Computed values

[HSE] LiAuCl2 in P4/mmm: calculated smallest direct gap = 1.986 eV
[MACE-MPA-0 (machine-learned potential)] hexagonal FePd (iron palladium) in No. 194: volume = 14.1 Å³/atom
[AM05] fcc barium: density of states within about 0.4 eV of the Fermi level = 1.723 states/eV per atom
[PET-OMAD-S (machine-learned potential)] HfWN2 in C2/m: shear modulus (Hill average) = 174.8 GPa, Young's modulus (Hill average) = 437.5 GPa, Poisson's ratio (Hill average) = 0.252, longitudinal speed of sound in a polycrystal = 5.933 km/s, transverse speed of sound in a polycrystal = 3.417 km/s, elastic Debye temperature = 510.6 K
[PBE+D3(BJ)] hexagonal AlBP₂ in No. 187 (remark: doubtful): lattice constant c = 6.782 Å
[PBEsol+SOC] hexagonal silver oxide in No. 164: calculated band gap = 0.00 eV; vs measured: Ag2O (Pn-3m): band gap = 1.2 eV (300 K)
[HSE06@PBE] orthorhombic TaMo₂ReS₈ in No. 25, +1% (010) biaxial strain: calculated smallest direct gap = 1.933 eV
[r²SCAN] SnTe₂ (tin ditelluride), two-dimensional (2D) nanosheet: density of states within about 0.2 eV of the Fermi level = 0.347 states/eV per atom
[LAK] tetragonal MoGePt in No. 107 (remark: doubtful: it includes the strain energy of another functional's geometry): formation energy = 0.03 eV/atom
[GGA-PBE] cubic Pr₆Fe₁₆Ge₇ in No. 225: formation energy = -0.17 eV/atom
[GGA-PBE] rhombohedral ZnPbPAs in No. 160: formation energy = 0.02 eV/atom
[DFT-LDA] CaRuO3 in Cmcm (remark: doubtful): density of states at the Fermi level = 0.543 states/eV per atom
[GGA-PBE] Zr2Ti4NbN7 in R-3m, at 12 GPa: change in volume = -4.030 %
[PBE+U] EuAg4Cd8 in I4/mmm: largest spin moment on one atom = 6.760 μB
[r²SCAN] tetragonal HfZr₂CN₂ in No. 107, +2.4% (001) biaxial strain: density of states within about 0.2 eV of the Fermi level = 0.272 states/eV per atom
[optB88-vdW] monoclinic ZrPtS₄ in No. 13, under 2 GPa pressure: calculated smallest direct gap = 0.685 eV